First-principles data

Ag$_{3}$Te$_{2}$ (space group P2), point defect In$_{\mathrm{Ag}}$ (10-fold site), 1/18 substitution
functional: vdW-DF-cx
DOS near E$_{F}$ (about ±0.4 eV): 0.421 states/eV per atom

CrPd$_{2}$Au (space group P4/mmm)
functional: BEEF-vdW
DOS near E$_{F}$ (about ±0.4 eV): 0.943 states/eV per atom
spin polarisation of the electronic states near the Fermi level: 64.36 %
largest local magnetic moment (spin contribution): 3.385 μB

TiTe (space group P4/nmm)
functional: rVV10
DOS near E$_{F}$ (about ±0.4 eV): 0.859 states/eV per atom

MgCuIn4 (space group I4/mcm), neutral Cu vacancy, 24-atom cell
functional: PBEsol
DOS near E$_{F}$ (about ±0.4 eV): 0.362 states/eV per atom

NbFe$_{2}$In (space group Fm$\bar{3}$m)
functional: HSEsol
DOS near E$_{F}$ (about ±0.4 eV): 0.002 states/eV per atom

Ag$_{6}$InSb (space group P4/mmm), point defect Au$_{\mathrm{Ag}}$ (next to 8 Ag, 2 In and 2 Sb), 1/24 substitution
functional: PBEsol
DOS near E$_{F}$ (about ±0.4 eV): 0.272 states/eV per atom

Pt$_{6}$Ga$_{8}$Si (space group R$\bar{3}$)
functional: MS0
DOS near E$_{F}$ (about ±0.4 eV): 0.196 states/eV per atom

ZrMoSi (space group Pnma), point defect W$_{\mathrm{Mo}}$, 25% W substitution
functional: MS-B86bl
DOS near E$_{F}$ (about ±0.4 eV): 0.441 states/eV per atom

monoclinic V$_{6}$C$_{5}$ (space group C2/m), neutral point defect Va$_{\mathrm{V}}$ (site 2 of 2), 33-atom simulation cell
functional: HSE06
DOS near E$_{F}$ (about ±0.4 eV): 0.316 states/eV per atom

ThAsS (space group P4/nmm), neutral point defect C$_{\mathrm{i}}$, 24-atom simulation cell
functional: HSE06
DOS near E$_{F}$ (about ±0.4 eV): 0.207 states/eV per atom

TiTaMoAl (space group P4mm), point defect Hf$_{\mathrm{Ta}}$, 1/8 substitution
functional: HISS
DOS near E$_{F}$ (about ±0.4 eV): 0.371 states/eV per atom

La4GeAsS2 (space group P2/m), neutral As vacancy, 32-atom cell
functional: r2SCAN+SOC
DOS near E$_{F}$ (about ±0.4 eV): 0.385 states/eV per atom

Ti$_{3}$Pt$_{2}$Ga (space group P4/mmm), neutral point defect Vac$_{\mathrm{Ga}}$, 24-atom simulation cell
functional: r2SCAN
DOS near E$_{F}$ (about ±0.4 eV): 0.965 states/eV per atom

TiTaRuCo (space group Pmmm)
functional: EV93
DOS near E$_{F}$ (about ±0.4 eV): 0.631 states/eV per atom
spin polarisation of the electronic states near the Fermi level: 35.66 %
largest local magnetic moment (spin contribution): 1.431 μB

FeCo8Ni (space group Pm), Al substituting for Fe, 1 in 4
functional: PBEsol
DOS near E$_{F}$ (about ±0.4 eV): 1.087 states/eV per atom
spin polarisation of the electronic states near the Fermi level: -39.18 %
total spin moment m$_{s}$ of the cell: 58.46 μB
largest local magnetic moment (spin contribution): 2.300 μB

tetragonal YC2 (space group I4/mmm), Cl substituting for C, 1 in 16
functional: HSE06
DOS near E$_{F}$ (about ±0.4 eV): 0.203 states/eV per atom